fcc Cu bicrystal with an asymmetric 52.2° Σ75 boundary (3 -4 0)∥(2 -11 10) and interstitial C at the boundary, site ranked 10 of 70 from the most stable by a learned potential, 1.04 solute atoms per nm²
functional: r²SCAN
shortest C-Cu contact: 2.01 Å
net atomic charge of the C solute from Bader analysis: -0.99 e
volume of the C solute's Voronoi cell: 8.2 Å^3